First-principles data

Within rev-vdW-DF2 on r2SCAN+rVV10 geometries, single Mg atom on suspended monolayer h-BN with a six-atom nanopore (one ring missing), 6 rim atoms each saturated by one H (remark: not checked against measurements) is found to have a barrier to cross the sheet from its landing position of 1.91 eV.
A sulfur–aluminum defect pair (S_Si–Al_Si) in Si (silicon) (charge 0, spin 1/2, about Cs symmetry, nucleus: S with 2 Si at 2.30 Å and 1 Al at 2.43 Å, part of the defect, 2.76 Å from the atom with the most spin) was studied in PBEsol on HSE06 geometries, where its e²Qq/h of ³³S equals 11.2 MHz and its spin-up minus spin-down electron count in the atom's Voronoi cell equals 0.053 electrons.
Al substituting for Ru at the Σ7 (321)[-111] symmetric tilt grain boundary in CsCl-type RuAl (substituting for Ru 2.1 Å from the boundary plane, one antisite atom per 1.00 nm²) was studied in r2SCAN (remark: not checked against measurements), where its bulk-to-segregation-site energy difference for the solute, substitutional in bulk RuAl as reference (negative = exothermic segregation) equals -0.49 eV.
Within r2SCAN with semicore states, an O atom (bonded to 2 In and 2 Zn at 1.97 to 2.19 Å) in amorphous InGaZnO4 (cooled at 3 K/ps) (defect-free, quenched sample 7) (remark: such values missed their lab check; a learned potential made the glass) is found to have a ¹⁷O C_Q of 2.80 MHz.
Within HSE06, a Ge dangling bond with three Ge back-bonds in the near-interface region of Ge(001) covered by GeO₂ (1.5 Å into the Ge from interface 2, total charge 0, reaction: Ge• + HF → Ge-F + H) (remark: one path at one site in one model; the released atom ends up bonded, not free; more than one step, with one saddle converged; the reactants have a lower arrangement; not checked against measurements) is found to have a ΔE‡ (forward) of 1.27 eV.
Se on Ti's site at the I2 stacking fault on (0001) in Ti in P63/mmc was studied in r2SCAN (remark: not checked against measurements; the reference site may not be converged; this method probably overstates the magnetism), where its ΔE_seg (site adjacent to the fault plane, nearest position, negative = segregation favored) equals -0.482 eV.
Within HSE06, an O vacancy near the interface of amorphous Al2O3 on amorphous SiO2 (5.9 Å into the amorphous SiO2 from interface 1, at a site bonded to 2 Si, Fermi level at the VBM of amorphous Al2O3, against O2 molecules) (remark: one site in one model; not checked against measurements) is found to have an E_f (q = 0) of 6.36 eV.
Ta-substituted orthorhombic Pca2_1 ZrO₂ (Ta on 12.5% of cation sites) compensated by vacancies on 3.12% of cation sites (stress-free, one Zr₂₇Ta₄O₆₄ SQS, monodomain, 1 = long axis, 3 = polarization direction with fluorite as the nonpolar reference) was studied in LDA (remark: not checked against measurements), where its stiffness tensor element c11 equals 379 GPa, its stiffness tensor element c22 equals 368 GPa, its stiffness tensor element c33 equals 344 GPa, its stiffness tensor element c23 equals 122 GPa, its stiffness tensor element c13 equals 121 GPa and its stiffness tensor element c12 equals 154 GPa.
Within HSE06, a hydrogen interstitial defect in m-hafnia (charge 0, spin 1/2, about C1 symmetry, nucleus: O with 1 H at 1.80 Å and 3 Hf at 2.07 to 2.15 Å, 1.8 Å from the atom with the most spin) (remark: this charge is never the stable one) is found to have an integrated p spin density inside the atomic PAW sphere of 0.115 electrons.
Within BEEF-vdW on rescaled rev-vdW-DF2 geometries, a substitutional Sb atom in the top layer of Rh(110) (remark: the same calculation in rev-vdW-DF2 missed its lab check on pure metals) is found to have a formation energy of substitutional Sb at the Rh site relative to SbH₃(g) − 3/2 H₂(g) and Rh(s) of -3.68 eV and a segregation energy E_seg with respect to the same type of site at a depth of 5.2 Å (negative if this site is favoured) of -1.81 eV.
an extra Ru atom in borosilicate glass with four B to 15 Si (charge +2, Fermi level at mid-gap, mean over cells' lowest sites) was studied in r2SCAN+rVV10 on r2SCAN geometries (remark: not checked against measurements; the glass is a bond-switching model), where its solution energy with respect to elemental bulk Ru equals 6.81 eV and its solution energy with a gas-phase Ru atom as reference equals 0.14 eV.
The reaction RuO4 → RuO4* (in which the surface's Si-N bond parts) at a full inhibitor layer of octylphosphonic acid (bound by OctPO3H2 + NH2* → PC8H18O3* + NH3; 4.3 per nm²) on amorphous Si₃N₄ surface with 4.3 NH₂ nm⁻² and 4.3 NH nm⁻² (cell footprint 1.16 nm²) was studied in HSE06-D3(BJ)//r2SCAN+rVV10 (remark: not checked against measurements; from a constrained structure, not a true saddle; its edge-sharing tetrahedra may be unusually reactive; one patch of a glass that a learned potential made; the slab has a lower form), where its ΔE‡ relative to the separated reactants equals 4.76 eV, its activation energy from the adsorbed state equals 5.15 eV and its shift of the transition-state energy by the inhibitor, inhibited less uninhibited surface, each at its best site equals 4.21 eV.
the reaction CH3O* → HCHO* + H* on Si-terminated Mo3Si(110) was studied in harmonic transition-state theory on r2SCAN+rVV10//rev-vdW-DF2 (remark: the same calculation in rev-vdW-DF2 missed its lab check on barriers), where its decadic logarithm of the forward rate coefficient in s⁻¹ at 200 °C equals 0.6, its decadic logarithm of the forward rate coefficient in s⁻¹ at 300 °C equals 2.6, its decadic logarithm of the forward rate coefficient in s⁻¹ at 400 °C equals 4.0 and its base-10 logarithm of the per-site reverse rate constant in s⁻¹ at 300 °C and unit coverages equals 9.9.
the first intermediate in the aqueous cleavage of the Si-O bond of Si(OPO(OH)2)(OSiH3)2-OSiH3 (a cluster model of SiO2) by HF2⁻ (3 further explicit waters, etchant at 1 mol/L, associative path; at this point: adduct) was studied in ωB97M-V/SMD//B3LYP-D4, where its Si-O Wiberg bond order (bond to the leaving group) equals 0.54, its central Si atomic charge (IAO) equals 1.90 e, its IAO charge on the leaving O equals -0.99 e and its Wiberg index of the Si–F bond just formed equals 0.47.
Within HSE06-D3(BJ)//r2SCAN+rVV10, the reaction O-H* + MoO2(acac)2 → O-MoO2(acac)* + Hacac (MoO2(acac)2 = bis(acetylacetonato)dioxomolybdenum) on a-Ta₂O₅ (4.7 OH/nm²) (cell footprint 1.27 nm²) (remark: not checked against measurements; one patch of a glass that a learned potential made; the slab has a lower form) is found to have a reaction energy before product desorption, relative to the separated reactants of -2.38 eV, a reaction energy from the separated reactants to the separated products of -1.25 eV, a reaction energy from the separated reactants to the separated products, with the surface annealed of -1.62 eV and a ΔE_des (gaseous product) of 1.14 eV.
The reaction Si-O + HBr → Si-Br + H-O of one molecule with one Si-O bond in p-OSG (SiCOH) with 2 CH3 per 3 Si (cell composition Si₂₇C₁₈O₄₅H₅₄) (site selected for a low-energy activated complex, Si–O distance 1.64 Å, first shell of 3 O and 1 C for the attacked Si and 2 Si for the leaving O, Si–O–Si = 128°) was studied in r2SCAN+rVV10 (remark: the glass is a bond-switching model; rough, as the saddle's unstable mode wasn't resolved), where its change in zero-point energy from the isolated gas molecule and empty glass to the transition state equals 0.11 eV.
a shorted metal-ferroelectric-metal structure of Pca2_1 Hf₀.₅Zr₀.₅O₂(111) with Ru(0001) as top and bottom electrodes (t_FE = 6 cation layers, ordered cations, hcp-Ru strained to the FE lattice, abrupt monodomain model, P vs. cubic fluorite) was studied in r2SCAN+rVV10 (remark: this method missed its lab check; includes any change in the interface's bonding), where its n-type SBH difference between polarization states (away from minus toward the electrode) equals -0.21 eV, its n-type Schottky barrier shift for P away from the electrode relative to P toward it, rescaled to a thick ferroelectric layer equals -0.19 eV and its λ_eff equals -0.026 angstrom.
Within r2SCAN on HSE06 geometries, a copper-on-silicon substitution in 4H-silicon carbide (4H polytype, charge 0, spin 3/2, on the hexagonal site of Si, about C3v symmetry, nucleus: C with 4 Si at 1.88 to 1.90 Å, 4.77 Å from the atom with the most spin, mean of 3 alike) is found to have a spin-up minus spin-down electron count in the atom's Voronoi cell of 0.030 electrons.
CHNH₂* → NH₂* + CH* on Si-terminated NbSi₂(10-12) was studied in r2SCAN+rVV10//rev-vdW-DF2 (remark: the same calculation in rev-vdW-DF2 missed its lab check; the surface itself rearranges), where its E_TS − E_IS, with the adsorbed reactant as initial state equals 0.94 eV.
Within optB88-vdW//rev-vdW-DF2, H₂O adsorbed on O-precovered Ru(10-15) with 8.9 O atoms per nm² (1.35 nm² of surface per periodic cell) (remark: the same calculation in rev-vdW-DF2 missed its lab check on clean surfaces; the layer rearranges into a higher form than its reference, and a lower one may exist; the search may have missed a lower arrangement of the layer) is found to have an E_ad (negative = bound) of -1.03 eV and a change in E_ads with respect to the pristine surface (positive = less strongly bound) of -0.21 eV.
Within scalar-relativistic r2SCAN, the isolated neutral Si–In diatomic system (lowest-energy spin-unrestricted solution found) is found to have a ⟨S²⟩ at 2 Å of 3.75 and a ⟨S²⟩ at 2.2 Å of 3.75.
The reaction SiMe3(NMe2) → SiMe3* + NMe2* (dissociative adsorption) on uncovered GaN(10-10) surface (cell cross-section 0.99 nm² parallel to the surface) was studied in r2SCAN+rVV10, where its length of the newly formed Si-N bond in the product equals 1.80 angstrom and its length of the newly formed N-Ga bond in the product equals 1.87 angstrom.
Sr-doped monoclinic HfO₂ (P21/c) with Sr on 3.12% of cation sites and charge-compensating vacancies on 1.56% of O sites (fully relaxed Hf₃₁SrO₆₃ supercell, one special quasi-random structure) was studied in PBEsol (remark: not checked against measurements), where its shortest edge length of the pseudo-cubic unit cell equals 5.110 angstrom, its intermediate pseudocubic lattice parameter equals 5.189 angstrom and its longest pseudocubic axis equals 5.285 angstrom.
the thermal ALD process for Al₃Ti with TiBr₄ as the first precursor and Al(C₂H₅)₃ as the second reactant on Al-terminated Al₃Ti(110) (doses: 10 Pa for 2 s then 100 Pa for 10 s, with 5 s purges) was studied in a mean-field microkinetic model on optB88-vdW//rev-vdW-DF2 (worse than guessing on published processes) (remark: this model missed its lab check; saturation is unsure, as dense layers rebuild the surface; no growth of Al3Ti, with solid TiC favoured; that may be false, as this functional puts deposition too far uphill; not yet steady), where its net Al GPC at 100 °C equals -0.0092 atoms/nm² and its net Ti GPC at 100 °C equals 0.0072 atoms/nm².
gaseous PtMe (name: methylplatinum) was studied in ωB97X-D3(BJ), where its zero-point energy E_ZP equals 0.964 eV, its harmonic wavenumber of the lowest-frequency vibration equals 605 1/cm and its ω_max (harmonic) equals 3114 1/cm.
Within PBEsol, the Ru vacancy on Al/Ru-terminated Os2Al3-type Ru2Al3(112) (ideal cut, lowest-energy termination) (remark: not checked against measurements; this ideal face wouldn't be stable in equilibrium; uses lower magnetic states in which it wasn't relaxed) is found to have an effective energy of formation at 300 °C with respect to the bulk stoichiometric crystal of -0.15 eV.
gaseous TeMe(SH) (name: methyl(sulfanyl)tellurium) was studied in ωB97X-D3(BJ), where its Hirshfeld atomic charge of Te equals 0.10 e, its sum of Hirshfeld atomic charges over the CH3 ligand equals -0.03 e and its Hirshfeld charge of the sulfanyl group equals -0.08 e.
Within r2SCAN+rVV10, Lu-doped monoclinic ZrO₂ (P21/c) with Lu on 6.25% of cation sites and charge-compensating vacancies on 1.56% of O sites (ε_xx = ε_yy = 0% referred to the polar phase's (001) plane, this phase's own lowest-energy orientation, one SQS realization, Zr₃₀Lu₂O₆₃) (remark: not checked against measurements) is found to have a calculated energy gap (counting any defect levels) of 3.95 eV.
Within PBE0-D3(BJ), gaseous NbCl4(hmds) (hmds: bis(trimethylsilyl)amido) is found to have a smallest Nb-Cl interatomic distance, central atom to ligand of 2.299 angstrom, a max. Nb-Cl bond length (central atom to ligand) of 2.351 angstrom, an interatomic distance between the central niobium atom and the nitrogen atom of the ligand of 1.891 angstrom, an IAO atomic charge at the Nb center of 1.35 e and a net Bader charge on the Nb center of 2.46 e.
Within r2SCAN, Si-substituted wurtzite Al₀.₆₇Sc₀.₃₃N (cation-site fraction 6.25%) with compensating cation vacancies (cation-site fraction 2.08%) (fully relaxed Al₂₈Sc₁₆Si₃N₄₈ supercell, one special quasi-random structure) (remark: the same calculation in r2SCAN+rVV10 missed its lab check) is found to have an ε_xx^∞ (x ⊥ c) of 4.97 and an ε_zz^∞ (z ∥ c) of 5.19.
Within a collision-limit estimate on PBE0-D3(BJ) with Lindemann falloff, the gas-phase reaction Al(C2H5)Cl2 → Al(CH2)Cl2 + CH3 (remark: not checked against measurements) is found to have a log10 of an upper bound on the rate constant in s⁻¹ at 300 °C, in 100 Pa of N₂ of -12.7.
An O atom (bonded to 1 In, 1 Ga and 1 Zn; 3.34 Å from the defect) at an O vacancy holding two H (charge +2; as one H on metal and a hydroxyl; the missing O was bonded to 2 In, 1 Ga and 1 Zn; nearest metals Zn at 1.9 Å, In at 2.2 Å, Ga at 2.4 Å, In at 2.6 Å and Zn at 3.2 Å) in amorphous oxide with a metal composition of In:Ga:Zn = 2:1:2 was studied in HSE06 on r2SCAN geometries (remark: such values missed their lab check; a learned potential made the glass), where its ¹⁷O C_Q equals 4.64 MHz.